Calculated properties

compound, symmetry, method, shear modulus [GPa], Young's modulus [GPa], observed
WSi2, C2/m, r2SCAN, 187, 444, "WSi2 (I4/mmm): shear modulus = 204 GPa, Young's modulus = 468 GPa"